[PBEsol] α-cristobalite SiO2(101) with 4.9 single silanols per nm², band of the Si-O stretch of OH bonded to Si (mixed with the bend of OH bonded to Si; motion of the slab's own bonds; the lower in wavenumber of 2 such; 2 modes per cell) at the reacting site after the step O-Hf(C5H5)(OH)2* + H2O → O-Hf(OH)3* + CpH (earlier: HfCp(NMe2)3 binds at O-H and loses NMe2 as HNMe2, then H2O replaces the grafted group's NMe2 with OH, releasing HNMe2 (twice)), 1.6 nm² cell (remark: such values missed their lab check in r2SCAN+rVV10; the product may have lower forms): intensity-weighted band centre (harmonic) = 894 1/cm